r2SCAN+rVV10 run on isolated Co adatom on a pseudomorphic Zn monolayer on Cu(100) (remark: not checked against measurements; the search for paths was incomplete; the adatom is metastable, as it's lower once it enters or rearranges the surface; the adatom is partly embedded, or the surface buckles under it; the added element's arrangement is assumed) finished: hopping barrier along the easiest diffusion direction = 0.463 eV
RPBE//rev-vdW-DF2 run on the reaction SiBr2CH3* → SiBrCH3* + Br* on Si/Ti-terminated C54-TiSi2(131) (axes a < b < c) (remark: not checked against measurements) finished: ΔrE for separately adsorbed species = -0.43 eV
DD-PBE0 on HSE06 geometries run on cubic Y2O3 in Ia-3, Sb on Y's site, charge +1, spin 1/2, on the Y site with 6 O at a mean 2.28 Å, about C3 symmetry, nucleus: Sb with 6 O at 2.12 to 2.22 Å, part of the defect and with the most spin (remark: this charge is never the stable one) finished: ¹²¹Sb nuclear quadrupole coupling constant = -45.3 MHz, site spin magnetisation (Voronoi-cell integration) = 0.277 electrons
DD-r2SCAN run on monoclinic Ga2O3, nearest-neighbor C(O)–V(O) pair, O sites with 4 Ga ligands, mean bond length 2.01 Å, and 3 Ga ligands, mean bond length 1.87 Å, net spin moment 1 μB when the charge is +3 and 0 μB when it is +2 (remark: one charge is never the lowest (negative U); the pair isn't bound at some charges; such values missed their lab check) finished: luminescence band width at 0 K for capture of an electron by the defect with charge +3 = 0.58 eV
r2SCAN+rVV10//rev-vdW-DF2 run on Cl* on I-precovered, Co/Si-terminated CoSi(100) (5.1 I/nm²), supercell area of 1.17 nm² (remark: the same calculation in rev-vdW-DF2 missed its lab check on clean surfaces; the layer rearranges into a higher form than its reference, and a lower one may exist; the search may have missed a lower arrangement of the layer; the slab's lower magnetic state isn't used) finished: ΔE_ads (negative for stable adsorption) = -2.35 eV, shift in adsorption energy vs. the clean surface (positive if weaker) = 1.20 eV
HSE run on In on Hf's site near the interface of amorphous HfO2 on amorphous InGa3Zn2O8, 5.7 Å into the amorphous HfO2 from interface 1, at a site bonded to 7 O, Fermi level at the VBM of amorphous InGa3Zn2O8, against tetragonal In and hcp Hf (remark: one site in one model; a hybrid's energy for a metal is a doubtful reference; not checked against measurements) finished: formation energy of the +1 charge state = 6.12 eV, formation energy of the 0 charge state = 8.24 eV, formation energy of the -1 charge state = 9.46 eV
transition-state theory on r2SCAN+rVV10 run on dried amorphous SiO2, with strained, exposed Si and 1.4 free OH per nm², reaction O-H* + SiH3(NiPr2) → O-SiH3* + HNiPr2 (first ligand exchange), cell area 1.45 nm² (remark: this method missed its lab check on barriers; a more strongly bound state lies off this path; may bind too strongly, as part of the slab is held; one patch of a glass that a learned potential made; the gas binds more strongly elsewhere, from where a barrier would be higher) finished: log10 of the first-order rate constant in s⁻¹ for barrier crossing from the adsorbed state at 100 °C = 7.9, log10 of the first-order rate constant in s⁻¹ for barrier crossing from the adsorbed state at 200 °C = 8.8, log10 of the first-order rate constant in s⁻¹ for barrier crossing from the adsorbed state at 300 °C = 9.4, log10 of the first-order rate constant in s⁻¹ for barrier crossing from the adsorbed state at 400 °C = 9.8
r2SCAN+rVV10 run on H-containing amorphous SiBCN (8 at.% H, simulated as Si28B24N54C8H10), reaction B-C + HBr → B-Br + H-C of one molecule with one B-C bond, for a single B–C bond of 1.55 Å chosen as representative, the attacked B having 2 N and 1 C nearest neighbours and the leaving C having 2 B and 2 Si, at 99°, 111° and 118° to the bond (remark: this method missed its lab check on reaction energies; the glass is a bond-switching model; this glass's gap and easiest reactions may be those of defects; the molecule splits at another bond first) finished: E(product) − E(empty glass) − E(free molecule) = 0.83 eV
r²SCAN run on SiO2 on Si0.75Ge0.25(001) coherently strained to Si, Si dangling bond (backed by two Si and one Ge, a centre of the Pb family) with added SH near the interface, d_int = 0.9 Å (in Si0.75Ge0.25, from interface #1) (remark: one site in one model; the site was built around H, so may be tight; a lower structure may be missing; its depth differs with its charge; not checked against measurements) finished: passivation reaction energy (negative if exothermic) exchanging atoms with orthorhombic S8 and H2 molecules (Fermi level at mid-gap of Si0.75Ge0.25) = -1.57 eV, passivation energy ΔE_pass with H2S as precursor and 1/2 H2 as by-product (negative = exothermic), EF at midgap of Si0.75Ge0.25 = -1.29 eV
HSE run on Ga substituting for Si near the a-SiO2/a-InGaZnO4 interface, at a depth of 1.0 Å in amorphous SiO2 from interface 2, 4-fold coordinated by O (remark: one site in one model; a metastable level; involves a charge at which the stack's own anions bond to each other; this method missed its lab check) finished: (+1/0) charge transition level above the VBM of amorphous InGaZnO4 = 1.58 eV, energy from the +1/0 transition level up to the amorphous InGaZnO4 CBM = 1.04 eV, (+1/0) charge transition level above the VBM of amorphous SiO2 = 2.67 eV, energy from the +1/0 transition level up to the amorphous SiO2 CBM = 4.80 eV
PBEsol (partly with r2SCAN force constants) + T-matrix run on 4H-SiC, W(C), 4H structure, W relaxed to an interstitial-like position next to the vacant hexagonal carbon site, defect charge +2 (remark: not checked against measurements; the defect's scattering is probably a little low; a charged defect's resonance can depend on the cell's size; from a small supercell, whose images affect the defect strongly) finished: frequency of the lowest phonon-scattering resonance, sharp or broad, determined from scattering phase shifts = 2.3 THz
ωB97X-D3(BJ) run on gaseous Ru(acac)2I, acac: acetylacetonate finished: net dipole moment = 2.47 D